## Zr3PbO7 (P2_1/m)
SevenNet-l3i5+D3(BJ) (machine-learned potential) results
E_form: -2.94 eV per atom

## Ga2Mg (I4/mmm), aluminum substituting for magnesium, 1 in 9
r2SCAN+D4 results
remark: doubtful
density of electronic states g(E) within roughly 0.4 eV on either side of the Fermi level: 0.363 states/eV per atom

## Sr2ZrTaO6 (Fm-3m)
MACE-MPA-0 (machine-learned potential) results
E_form: -3.19 eV per atom

## CuAg4La5 (P4/mmm)
r²SCAN results
calculated band-gap energy: 0.00 eV

## Mo4W4Ta, thin film exposing the (100) face, about 10 Å thick (on the ordered crystal's own axes), with Ti for the outermost Mo
r²SCAN results
calculated band-gap energy: 0.00 eV

## ZnCu2I4 (I-42m), (101)-oriented surface, 15.9 Å film
sX-LDA results
E_vac − E_CBM: 3.33 eV

## Al5InP6 (C222), neutral phosphorus self-interstitial, 24-atom cell, from the pure elements
GGA-PBEsol results
E_form: 3.02 eV

## MgBaS2 (Pnma), (001)-oriented surface, 13.8 Å film
r2SCAN+rVV10 results
remark: doubtful: the cell's symmetry or starting geometry may have kept it from a lower structure
calculated direct gap Eg,dir: 2.605 eV

## CdAt2 (R-3m), 2D sheet, 1 layer
rVV10 results
cleavage energy: 0.30 J m-2

## W3Se2 (I4/mmm)
rev-vdW-DF2 results
density of electronic states g(E) within roughly 0.4 eV on either side of the Fermi level: 0.756 states/eV per atom

## Ag7Pd3 (P-1), zinc substituting for silver (site 3 of 4), 1 in 21
HSE results
density of electronic states g(E) within roughly 0.4 eV on either side of the Fermi level: 0.224 states/eV per atom

## ThSe2Cl2 (C2/m)
r2SCAN+rVV10 results
remark: doubtful: it includes the strain energy of another functional's geometry
E_form: -1.89 eV per atom

## hexagonal WSi2 (P6222)
HSE12s results
calculated largest gap near EF: 0.371 eV
calculated gap between the highest occupied and lowest unoccupied levels: 0.371 eV
experiment: WSi2 (hexagonal, P6222): band gap 0.4 eV (film, resistivity vs temperature)

## zinc molybdenum oxide (ZnMoO4), 2D sheet
N12 results
ionization potential (IP): 7.73 eV

## Y6C3Se2 (C2/m)
r²SCAN results
unit-cell parameter a: 6.442 Å
b: 11.16 Å
unit-cell edge length c: 6.899 Å

## Nb2HfTe6 (C2/m), 2D sheet, 1 layer
rVV10 results
density of electronic states g(E) within roughly 0.2 eV on either side of the Fermi level: 0.739 states/eV per atom